Relaxed structures from a DFT study of interstitial Na at the threading screw (c-type) dislocation in ZnO (P63mc)

They can include metastable forms and reference structures, such as a clean host or a free molecule. Learned potentials proposed many of the starting structures, and made any amorphous part.

The defect in the dipole's cell (NaO336Zn336, charge -3), relaxed in r2SCAN:
673
Lattice="17.7143 -19.567 2.6031 20.9673 19.567 -2.603 0 0 10.4225" pbc="T T T"
O 27.648 12.097 -1.479
O 18.05 12.11 -1.406
O 16.476 14.879 -1.442
O 21.23 12.135 -1.265
O 24.443 12.129 -1.289
O 19.627 14.966 -1.19
Zn 14.748 10.255 -1.058
O 22.847 14.948 -1.117
Zn 27.704 10.219 -0.894
Zn 16.381 13.007 -0.881
O 21.241 17.765 -0.886
Zn 16.377 7.491 -0.838
Zn 17.993 10.251 -0.785
Zn 26.061 7.453 -0.735
Zn 21.212 10.262 -0.661
Zn 24.455 10.253 -0.695
Zn 26.095 13.031 -0.699
Zn 19.601 13.072 -0.659
Zn 17.956 4.662 -0.55
Zn 19.585 7.453 -0.64
Zn 22.82 7.466 -0.602
Zn 22.843 13.05 -0.597
Zn 17.972 15.882 -0.613
Zn 24.419 4.683 -0.46
Zn 21.184 4.675 -0.429
Zn 21.225 15.846 -0.437
Zn 19.567 1.89 -0.192
Zn 22.77 1.896 -0.153
Zn 25.968 1.909 -0.228
O 5.148 4.656 -0.124
Zn 17.906 -0.895 0.125
Zn 21.16 -0.897 0.141
Zn 1.927 0.891 0.063
Zn 5.147 0.88 0.077
Zn 34.138 0.869 0.089
Zn 37.396 0.881 0.076
O 8.312 4.781 0.079
Zn 14.57 -0.892 0.195
Zn 24.393 -0.888 0.203
Zn 8.33 0.836 0.177
O 9.771 2.135 0.16
O 34.041 4.648 0.164
O 29.044 -2.114 0.373
Zn 27.565 -0.834 0.411
O 9.991 7.467 0.425
Zn 16.326 -3.67 0.534
Zn 6.744 3.658 0.487
Zn 26.033 -3.673 0.608
O 11.646 4.661 0.605
O 11.592 10.265 0.579
O 30.966 -4.641 0.681
Zn 11.535 1.516 0.744
O 30.777 4.569 0.7
Zn 32.497 3.533 0.829
O 13.21 7.477 0.796
Zn 13.114 -3.602 0.861
Zn 30.854 -1.51 0.879
Zn 9.834 3.921 0.922
Zn 8.284 6.577 0.859
O 29.24 7.41 0.942
O 14.806 10.279 0.922
Zn 27.598 -6.576 0.97
Zn 29.151 -3.933 1.048
O 8.275 -4.643 1.087
O 32.78 -1.961 1.082
O 13.437 2.002 1.075
O 16.414 7.478 1.14
O 27.634 10.219 1.085
O 16.41 13.094 1.094
Zn 11.557 -6.521 1.247
O 9.951 -1.743 1.195
O 14.82 4.705 1.154
Zn 11.536 6.531 1.225
O 26.004 7.446 1.241
O 18.015 10.282 1.191
Zn 30.866 -6.508 1.33
O 27.58 4.636 1.254
Zn 30.921 6.427 1.338
O 19.594 7.447 1.337
O 21.209 10.278 1.317
O 24.419 10.271 1.283
O 19.614 13.111 1.319
O 26.042 13.073 1.283
Zn 9.947 -9.352 1.391
O 5.104 -4.633 1.4
O 17.967 4.62 1.429
O 22.801 7.456 1.378
Zn 13.134 9.346 1.395
O 22.824 13.085 1.381
O 18.008 15.943 1.369
Zn 9.967 -3.713 1.504
O 24.391 4.639 1.521
Zn 14.74 12.148 1.543
O 21.226 15.894 1.541
Zn 8.349 -6.534 1.62
O 6.72 -1.827 1.568
O 35.729 -1.751 1.589
O 28.997 1.797 1.641
O 21.176 4.633 1.55
Zn 29.306 9.278 1.556
Zn 32.506 -3.801 1.653
O 3.511 -1.819 1.718
O 16.32 1.772 1.686
Zn 13.133 3.824 1.663
Zn 29.283 3.763 1.738
Zn 14.742 6.591 1.671
Zn 16.359 9.357 1.716
O 19.537 1.816 1.788
O 22.74 1.828 1.828
O 25.888 1.842 1.761
Zn 27.673 6.533 1.763
Zn 26.054 9.318 1.834
Zn 17.975 12.147 1.829
Zn 27.667 12.062 1.761
Zn 16.347 14.955 1.768
Zn 17.953 6.525 1.929
Zn 19.585 9.331 1.909
Zn 24.448 12.127 1.945
Zn 6.763 -3.753 1.999
O 1.914 0.976 2.042
Zn 16.31 3.721 2.017
Zn 21.191 6.537 2.05
Zn 24.43 6.543 2.01
Zn 22.819 9.339 1.955
Zn 21.2 12.14 1.968
Zn 19.569 14.952 2.042
O 17.898 -0.996 2.109
O 21.16 -0.977 2.125
O 5.161 0.975 2.063
O 37.344 0.997 2.05
O 33.986 1.104 2.12
Zn 22.831 14.915 2.115
Zn 3.513 -3.74 2.159
O 14.543 -1.055 2.225
O 24.409 -0.978 2.194
Zn 34.026 -0.907 2.205
Zn 11.09 -0.674 2.23
O 8.371 1 2.175
Zn 19.549 3.74 2.22
Zn 26.046 3.766 2.152
Zn 8.281 -0.941 2.26
Zn 14.592 0.957 2.303
Zn 22.793 3.749 2.259
O 19.619 -14.904 2.411
O 19.558 -3.757 2.393
O 22.808 -3.753 2.432
Zn 5.138 -0.966 2.423
O 27.622 -0.987 2.399
Zn 37.32 -0.943 2.427
Zn 30.282 0.611 2.39
Zn 21.216 17.697 2.351
O 16.359 -14.895 2.479
O 16.306 -3.765 2.512
Zn 1.895 -0.953 2.455
Zn 17.912 0.942 2.486
Zn 21.134 0.95 2.548
Zn 27.407 0.952 2.546
O 6.764 3.753 2.477
O 17.979 -12.125 2.616
O 21.224 -12.115 2.595
O 19.59 -9.324 2.644
O 17.957 -6.536 2.622
O 21.195 -6.528 2.578
O 26.056 -3.761 2.598
Zn 24.329 0.957 2.579
O 24.431 -12.077 2.723
O 22.819 -9.305 2.684
O 24.442 -6.535 2.686
O 11.549 1.096 2.682
O 14.723 -12.124 2.8
O 16.35 -9.347 2.755
O 14.714 -6.593 2.82
O 13.069 -3.822 2.848
Zn 19.528 -1.835 2.834
O 30.87 -1.142 2.84
Zn 3.534 1.827 2.778
Zn 35.715 1.842 2.787
O 32.441 3.817 2.82
O 8.351 6.565 2.835
O 26.067 -9.334 2.877
O 27.665 -6.566 2.945
Zn 16.264 -1.816 2.866
Zn 22.77 -1.833 2.877
Zn 6.743 1.819 2.897
O 9.956 3.842 2.874
Zn 17.998 -15.874 2.97
Zn 21.23 -15.89 2.971
O 13.09 -9.348 3.017
O 29.266 -3.865 2.997
Zn 25.98 -1.84 3.04
O 9.983 9.318 3.031
Zn 14.766 -15.882 3.102
O 11.456 -12.151 3.118
Zn 17.953 -4.629 3.14
Zn 21.174 -4.628 3.097
Zn 5.117 4.629 3.098
Zn 19.608 -13.083 3.169
Zn 22.82 -13.088 3.225
Zn 19.586 -7.446 3.243
O 11.484 -6.538 3.226
Zn 24.398 -4.632 3.197
Zn 9.832 1.906 3.198
O 11.598 6.498 3.207
Zn 16.382 -13.084 3.265
Zn 17.995 -10.277 3.3
Zn 21.203 -10.264 3.27
Zn 22.794 -7.431 3.281
O 30.922 -6.498 3.311
Zn 14.762 -4.693 3.325
Zn 32.611 1.938 3.341
Zn 34.142 4.663 3.329
O 30.847 6.472 3.326
Zn 24.397 -10.236 3.398
O 9.877 -9.343 3.369
Zn 16.384 -7.471 3.357
Zn 13.185 -1.957 3.41
Zn 29.13 -1.931 3.356
Zn 8.263 4.675 3.387
O 13.201 9.294 3.375
Zn 13.148 -13.094 3.506
Zn 14.767 -10.273 3.481
Zn 25.996 -7.461 3.469
Zn 27.561 -4.68 3.5
O 9.766 -3.866 3.474
O 29.244 9.278 3.537
O 14.813 12.104 3.52
Zn 13.159 -7.479 3.649
O 8.249 -6.573 3.6
O 32.511 -3.641 3.619
O 13.133 3.576 3.631
O 14.782 6.459 3.644
Zn 9.923 7.446 3.645
Zn 27.639 -10.235 3.656
O 29.115 3.843 3.702
O 27.593 6.549 3.742
O 16.405 9.287 3.692
O 27.63 12.082 3.739
O 16.474 14.889 3.736
Zn 11.546 -10.304 3.795
Zn 29.244 -7.424 3.767
Zn 11.54 -4.649 3.818
O 26.013 9.319 3.81
Zn 11.534 10.255 3.814
O 18.036 12.099 3.803
Zn 30.827 -4.624 3.937
Zn 11.475 4.639 3.859
Zn 30.928 4.578 3.905
O 17.99 6.467 3.907
O 19.618 9.291 3.885
O 22.818 9.312 3.933
O 21.224 12.131 3.946
O 24.436 12.138 3.923
Zn 9.947 -7.485 4.017
O 6.685 -3.664 3.989
O 11.341 -1.391 3.96
O 30.771 1.431 4.028
O 16.359 3.643 3.995
O 21.202 6.488 4.027
O 24.404 6.493 3.989
Zn 13.116 7.441 4.046
O 19.62 14.956 4.023
O 3.475 -3.686 4.138
O 25.997 3.675 4.141
O 22.846 14.951 4.095
O 8.192 -0.797 4.243
O 34.086 -0.765 4.188
O 19.572 3.681 4.198
O 22.786 3.688 4.238
Zn 29.32 7.407 4.156
Zn 14.743 10.245 4.155
Zn 9.559 -2.161 4.331
Zn 32.33 -1.765 4.319
O 14.587 0.834 4.298
Zn 14.67 4.605 4.343
Zn 27.693 10.206 4.326
Zn 16.37 13.028 4.312
O 21.239 17.757 4.33
Zn 8.275 -4.783 4.372
O 1.879 -0.894 4.433
O 5.079 -0.885 4.402
O 37.328 -0.879 4.402
Zn 12.727 1.717 4.368
Zn 16.335 7.435 4.369
Zn 17.974 10.236 4.42
O 27.506 0.846 4.509
O 17.912 0.888 4.462
O 21.155 0.9 4.525
Zn 27.605 4.761 4.528
Zn 26.035 7.479 4.486
Zn 21.201 10.257 4.549
Zn 24.44 10.265 4.519
Zn 26.088 13.041 4.514
Zn 19.589 13.061 4.547
Zn 5.109 -4.665 4.627
O 24.367 0.897 4.557
Zn 28.972 2.115 4.575
Zn 19.567 7.443 4.567
Zn 22.807 7.463 4.611
Zn 22.834 13.053 4.616
Zn 17.956 15.867 4.609
Zn 17.913 4.642 4.664
Zn 24.41 4.672 4.745
O 19.572 -1.875 4.814
Zn 35.629 -1.832 4.819
O 3.585 1.882 4.755
Zn 16.208 1.851 4.815
O 35.87 1.953 4.752
Zn 21.168 4.667 4.781
Zn 21.217 15.841 4.772
O 17.986 -15.795 4.949
O 21.234 -15.814 4.95
Zn 6.695 -1.882 4.891
O 16.334 -1.884 4.853
O 22.819 -1.873 4.857
O 6.864 1.864 4.88
Zn 3.49 -1.887 4.958
O 26.072 -1.871 5.023
Zn 19.514 1.882 5.013
O 14.735 -15.768 5.076
O 19.611 -13.029 5.146
O 17.954 -4.652 5.117
O 21.204 -4.648 5.076
O 10.203 1.878 5.133
Zn 22.756 1.897 5.07
Zn 25.966 1.914 5.07
O 5.184 4.65 5.08
O 16.363 -13.021 5.242
O 22.842 -13.029 5.205
O 21.219 -10.233 5.248
O 19.592 -7.441 5.221
O 24.458 -4.651 5.179
O 17.991 -10.251 5.276
O 16.378 -7.489 5.333
O 22.833 -7.431 5.259
O 14.782 -4.788 5.304
O 29.295 -1.939 5.288
Zn 17.951 -0.889 5.334
Zn 1.959 0.897 5.267
Zn 5.201 0.885 5.289
Zn 34.312 0.897 5.304
Zn 37.433 0.904 5.26
O 32.904 2.236 5.267
O 34.19 4.832 5.307
Zn 18.008 -17.723 5.369
O 24.446 -10.228 5.374
O 26.064 -7.463 5.445
O 13.318 -2.146 5.382
Zn 21.185 -0.894 5.357
Zn 24.422 -0.882 5.429
Zn 14.758 -0.849 5.408
Zn 8.538 0.876 5.378
O 8.432 4.652 5.356
O 13.116 -12.988 5.477
O 14.735 -10.231 5.457
O 27.678 -4.692 5.47
Zn 19.615 -14.937 5.645
O 13.096 -7.477 5.631
Zn 19.58 -3.676 5.628
Zn 27.706 -0.873 5.559
O 10.008 7.456 5.623
Zn 16.387 -14.936 5.73
O 29.322 -7.462 5.748
Zn 16.347 -3.668 5.724
Zn 22.813 -3.678 5.664
Zn 6.768 3.657 5.719
Zn 21.215 -12.117 5.829
O 11.49 -10.279 5.777
Zn 17.986 -6.482 5.849
Zn 21.201 -6.477 5.814
O 11.44 -4.671 5.814
Zn 26.036 -3.667 5.847
O 11.642 4.655 5.831
O 11.594 10.256 5.792
Zn 18.007 -12.134 5.851
Zn 19.603 -9.299 5.877
Zn 22.808 -9.286 5.924
Zn 24.426 -6.478 5.924
O 30.939 -4.662 5.912
Zn 31.174 1.481 5.936
O 30.795 4.626 5.907
Zn 14.788 -12.12 6.016
Zn 24.402 -12.102 5.972
Zn 16.403 -9.338 5.989
O 9.873 -7.489 5.999
Zn 11.547 -1.545 5.955
O 13.2 7.453 6.021
Zn 26.028 -9.316 6.112
Zn 14.802 -6.591 6.072
Zn 13.253 -3.935 6.142
Zn 9.978 3.578 6.063
Zn 32.645 3.977 6.11
Zn 8.342 6.49 6.052
O 29.23 7.444 6.141
O 14.804 10.259 6.132
Zn 13.159 -9.348 6.246
Zn 27.639 -6.525 6.171
Zn 29.231 -3.667 6.172
O 8.256 -4.718 6.346
O 9.644 -2.016 6.276
O 32.621 -1.877 6.271
O 14.805 4.621 6.315
O 16.401 7.447 6.345
O 27.645 10.263 6.305
O 16.445 13.02 6.291
Zn 11.557 -12.16 6.358
Zn 11.547 -6.545 6.429
O 13.129 1.718 6.431
O 18.023 10.242 6.396
O 29.212 1.866 6.523
O 27.616 4.656 6.501
Zn 11.523 6.5 6.462
O 19.604 7.433 6.546
O 26.016 7.458 6.462
O 21.22 10.267 6.528
O 24.428 10.275 6.496
O 19.631 13.088 6.528
O 26.058 13.089 6.493
Zn 9.951 -9.359 6.599
Zn 30.852 -6.505 6.561
O 5.101 -4.623 6.606
O 17.976 4.621 6.646
Zn 30.904 6.486 6.56
O 22.815 7.447 6.589
Zn 13.135 9.325 6.605
O 22.84 13.083 6.593
O 18.041 15.911 6.601
Zn 32.496 -3.733 6.743
Zn 13.114 3.689 6.728
O 24.426 4.618 6.725
Zn 14.748 12.13 6.74
O 35.7 -1.785 6.797
O 16.363 1.813 6.812
O 21.201 4.622 6.761
Zn 14.733 6.513 6.841
Zn 29.308 9.307 6.77
O 21.254 15.887 6.752
Zn 8.338 -6.603 6.869
Zn 9.943 -3.841 6.863
O 3.517 -1.816 6.939
O 6.749 -1.783 6.863
Na 30.676 -1.078 6.872
Zn 16.356 9.327 6.915
O 19.575 1.816 6.993
O 22.821 1.816 7.047
O 26.095 1.787 7.039
Zn 29.308 3.748 6.985
Zn 27.686 6.557 6.997
Zn 26.07 9.338 7.048
Zn 18.008 12.097 7.039
Zn 16.431 14.842 7.003
Zn 17.956 6.527 7.137
Zn 19.6 9.314 7.12
Zn 6.762 -3.732 7.199
O 1.983 0.972 7.247
O 37.491 0.986 7.237
Zn 16.315 3.739 7.239
Zn 24.445 6.528 7.215
Zn 22.834 9.331 7.165
Zn 21.223 12.128 7.179
Zn 24.47 12.133 7.155
O 18.076 -17.663 7.342
O 17.943 -0.984 7.321
O 21.207 -0.974 7.337
Zn 33.947 -0.883 7.344
O 5.215 0.985 7.272
O 34.459 1.014 7.256
Zn 21.203 6.527 7.259
Zn 19.613 14.925 7.251
Zn 22.862 14.914 7.325
Zn 3.512 -3.738 7.376
O 14.72 -1.022 7.408
O 24.482 -0.979 7.41
O 8.561 1.042 7.407
Zn 19.565 3.74 7.423
Zn 26.082 3.739 7.364
Zn 8.472 -0.968 7.486
Zn 12.004 0.628 7.457
Zn 14.804 0.919 7.495
Zn 22.82 3.742 7.474
O 19.643 -14.902 7.623
O 19.585 -3.747 7.608
O 22.836 -3.746 7.642
Zn 5.145 -0.953 7.647
O 27.858 -1.013 7.606
Zn 37.289 -0.944 7.6
O 31.678 0.761 7.571
Zn 21.262 17.692 7.552
O 16.395 -14.884 7.707
O 16.33 -3.761 7.714
Zn 1.89 -0.954 7.664
Zn 17.942 0.957 7.681
Zn 21.187 0.956 7.749
Zn 27.836 0.994 7.7
O 6.787 3.753 7.697
O 18.002 -12.115 7.828
O 21.246 -12.118 7.807
O 17.975 -6.53 7.829
O 21.214 -6.527 7.791
O 26.088 -3.73 7.824
Zn 24.456 0.962 7.777
O 24.477 -12.12 7.946
O 19.607 -9.321 7.855
O 22.842 -9.315 7.9
O 24.457 -6.52 7.902
O 11.533 -1.139 7.904
O 14.777 -12.053 7.994
O 16.376 -9.321 7.965
O 14.737 -6.576 8.049
Zn 19.573 -1.823 8.05
Zn 3.591 1.835 7.987
Zn 6.839 1.803 8.045
O 8.368 6.575 8.026
O 26.077 -9.335 8.087
O 27.687 -6.563 8.145
O 13.132 -3.862 8.094
Zn 16.352 -1.829 8.14
Zn 22.83 -1.822 8.088
Zn 35.968 1.863 8.091
Zn 33.026 2.017 8.14
O 10.021 3.8 8.05
O 32.515 3.903 8.074
Zn 18.022 -15.877 8.183
Zn 21.254 -15.888 8.179
O 13.098 -9.328 8.227
O 29.323 -3.766 8.173
Zn 26.115 -1.779 8.204
Zn 14.782 -15.879 8.301
O 11.468 -12.122 8.346
Zn 17.982 -4.626 8.34
Zn 21.203 -4.623 8.307
Zn 5.141 4.623 8.32
Zn 19.625 -13.081 8.38
Zn 22.838 -13.095 8.44
O 11.483 -6.514 8.412
Zn 24.432 -4.612 8.416
Zn 13.258 -1.928 8.435
O 11.597 6.517 8.442
Zn 16.397 -13.068 8.465
Zn 18.01 -10.27 8.514
Zn 21.218 -10.265 8.481
Zn 19.602 -7.443 8.453
Zn 22.815 -7.434 8.49
O 30.918 -6.506 8.541
Zn 8.328 4.673 8.524
O 30.832 6.433 8.543
Zn 24.421 -10.265 8.603
O 9.877 -9.31 8.58
Zn 16.411 -7.457 8.584
Zn 14.828 -4.689 8.61
Zn 27.628 -4.664 8.642
Zn 9.912 1.936 8.612
Zn 34.223 4.7 8.621
O 13.203 9.316 8.584
Zn 13.214 -12.963 8.74
Zn 14.791 -10.221 8.699
Zn 26.015 -7.455 8.669
O 32.633 -3.82 8.736
O 13.316 3.843 8.697
O 29.247 9.265 8.749
O 14.825 12.112 8.722
O 8.299 -6.478 8.843
O 9.944 -3.602 8.831
O 14.832 6.553 8.822
Zn 27.641 -10.254 8.865
Zn 13.16 -7.457 8.85
Zn 29.148 -1.939 8.852
Zn 9.921 7.451 8.866
O 16.423 9.327 8.895
Zn 11.548 -10.267 9.011
Zn 29.243 -7.436 8.989
O 29.164 3.606 8.975
Zn 11.542 4.629 9.032
O 27.62 6.49 8.972
O 26.03 9.304 9.023
Zn 11.531 10.257 9.023
Zn 11.607 -4.656 9.067
Zn 30.873 -4.609 9.103
Zn 30.927 4.528 9.132
O 18.006 6.484 9.118
O 19.628 9.298 9.098
O 22.825 9.315 9.143
O 6.72 -3.657 9.177
O 11.747 1.356 9.179
O 16.393 3.65 9.228
O 21.213 6.494 9.236
O 24.411 6.496 9.192
Zn 13.133 7.46 9.237
Zn 9.965 -7.457 9.25
O 31.005 -1.301 9.265
O 25.986 3.687 9.339
O 3.506 -3.686 9.354
O 34.233 -0.786 9.37
Zn 31.081 0.661 9.404
O 19.595 3.684 9.402
Zn 29.325 7.397 9.385
Zn 8.402 -4.624 9.538
Zn 32.79 -2.056 9.512
O 8.482 -0.844 9.484
O 14.896 0.778 9.476
O 22.796 3.693 9.451
Zn 6.741 -7.446 9.57
Zn 10.323 -1.739 9.555
O 1.924 -0.897 9.644
O 5.167 -0.896 9.624
O 37.393 -0.87 9.587
Zn 13.524 2.139 9.554
Zn 14.799 4.766 9.603
O 27.515 0.832 9.709
O 17.997 0.875 9.659
O 21.176 0.891 9.725
O 24.356 0.882 9.748
Zn 27.67 4.659 9.698
Zn 5.158 -4.647 9.84
Zn 6.861 -1.863 9.994
O 19.538 -1.877 10.029
Zn 35.743 -1.845 10.021
O 3.542 1.881 9.966
O 6.765 1.879 10.031
O 16.248 -1.874 10.123
O 22.789 -1.881 10.067
Zn 16.379 1.871 10.137
Zn 29.152 1.859 10.053
O 32.552 1.9 10.128
O 35.769 1.9 10.064
O 18.017 -15.793 10.165
O 21.256 -15.808 10.158
Zn 3.551 -1.882 10.158
O 26.026 -1.885 10.189
O 14.768 -15.769 10.297
O 17.923 -4.646 10.322
O 21.185 -4.649 10.286
O 16.368 -12.999 10.446
O 19.612 -13.018 10.357
O 22.844 -13.036 10.417
O 19.574 -7.434 10.432
O 24.439 -4.656 10.395
O 12.917 -1.896 10.368
O 17.975 -10.229 10.491
O 21.212 -10.231 10.459
O 22.818 -7.434 10.467
Zn 18.108 -17.719 10.594
O 24.435 -10.238 10.577
O 26.036 -7.49 10.646
O 16.335 -7.441 10.558
O 27.618 -4.774 10.62
O 14.667 -4.667 10.579
O 13.14 -12.975 10.714
O 14.731 -10.216 10.675
O 27.695 -10.245 10.845
O 13.077 -7.47 10.829
Zn 19.56 -3.679 10.836
Zn 16.425 -14.909 10.92
Zn 19.643 -14.924 10.856
Zn 22.797 -3.683 10.874
Zn 21.222 -12.115 11.04
O 11.482 -10.283 10.989
O 29.316 -7.452 10.971
Zn 21.19 -6.478 11.022
O 11.447 -4.673 11.039
Zn 18.012 -12.114 11.061
Zn 19.599 -9.293 11.089
Zn 22.806 -9.289 11.129
Zn 17.972 -6.473 11.068
Zn 24.414 -6.484 11.128
Zn 14.811 -12.093 11.248
Zn 24.413 -12.115 11.169
Zn 16.389 -9.299 11.203
O 9.882 -7.479 11.226
Zn 26.014 -9.336 11.322
Zn 14.742 -6.508 11.268
Zn 13.148 -9.334 11.459
Zn 11.541 -12.171 11.56
O 18.03 -17.672 12.572
